DFT results

bare W(110), reaction Si(nPr)(OMe)3 → C6H15O3Si* + H* (by C-H scission; Si(nPr)(OMe)3 = trimethoxy(propyl)silane), 1.13 nm² cell, gas at 10 Pa / transition-state theory on r²SCAN+rVV10 (remark: this method missed its lab check on sticking probabilities; the adsorbed molecule has a nearly broken bond; with estimated vibrations) / Arrhenius activation energy of the reaction from the adsorbed state (250 °C): 0.43 eV / log10 of the prefactor of the reaction from the adsorbed state in s⁻¹ (250 °C): 13.6 / log10 of the rate constant of the reaction from the adsorbed state in s⁻¹ (250 °C): 9.4
bare Cu(111), reaction MeSH → SMe* + H* (by S-H scission; MeSH = methanethiol), 0.88 nm² cell, gas at 10 Pa / transition-state theory on r²SCAN+rVV10 (remark: this method missed its lab check on sticking probabilities) / Arrhenius activation energy of the reaction from the adsorbed state (250 °C): 0.29 eV / log10 of the prefactor of the reaction from the adsorbed state in s⁻¹ (250 °C): 13.0 / log10 of the rate constant of the reaction from the adsorbed state in s⁻¹ (250 °C): 10.3 / log10 of the reverse rate constant in s⁻¹ (250 °C): 2.9 / log10 of the reaction probability per collision (250 °C): 0.0
amorphous SiO₂ with 4.1 OH/nm², reaction C11H19O2* + H2O → Hthd + OH* at a full inhibitor layer of 2,2,6,6-tetramethyl-3,5-heptanedione (enol) (bound by Hthd + OH* → C11H19O2* + H2O; 1.4 per nm²), lateral cell area 1.45 nm², under 10 Pa of gas / transition-state theory on HSE06-D3(BJ)//r²SCAN+rVV10 (remark: r2SCAN+rVV10 missed its lab check on layers' densities and losses; one patch of a glass that a learned potential made; the reference surface relaxed to a lower form; the slab has a lower form) / Arrhenius activation energy of the reaction from the adsorbed state (250 °C): 1.14 eV / log10 of the rate constant of the reaction from the adsorbed state in s⁻¹ (250 °C): 0.2 / log10 of the reverse rate constant in s⁻¹ (250 °C): 1.6 / Arrhenius activation energy of desorption of the gaseous product (250 °C): 0.59 eV / log10 of the rate constant of desorption of the gaseous product in s⁻¹ (250 °C): 12.5 / log10 of the reaction probability per collision (250 °C): -12.7
clean Ru(0001) surface, reaction HfCl4 → HfCl3* + Cl* at a full inhibitor layer of thiophene (bound by thiophene → C4H4S*; 2.5 per nm²), lateral cell area 1.57 nm², under 10 Pa of gas / transition-state theory on r²SCAN+rVV10 (remark: not checked against measurements; an unconfirmed saddle; with estimated vibrations) / Arrhenius activation energy of the reaction from the adsorbed state (250 °C): 0.21 eV / log10 of the prefactor of the reaction from the adsorbed state in s⁻¹ (250 °C): 13.1 / log10 of the rate constant of the reaction from the adsorbed state in s⁻¹ (250 °C): 11.1 / log10 of the reverse rate constant in s⁻¹ (250 °C): 10.5 / log10 of the forward rate per site in s⁻¹, ignoring the reverse reaction (250 °C): 4.1